1. otherwise H-covered Si(001) with a (2×1) reconstruction, reaction SiH3* + H* → SiH2* + H2(g) (elimination from an adsorbed fragment; the group's H leaves with the other site's H, and its Si atom bonds to that site) at neighbouring atoms of two dimers in one row (Ge-SiH3 and Ge-H), 2.36 nm² surface cell: r2SCAN+rVV10 TS distance between the two H atoms that become bonded 0.77 Å, R(Si-Ge) in the transition-state geometry, new bond 4.72 Å, TS bond length of the Si–H bond that is cleaved 2.50 Å, TS bond length of the Ge–H bond that is cleaved 2.53 Å, minimum possible magnitude of the imaginary frequency at the saddle point 258 1/cm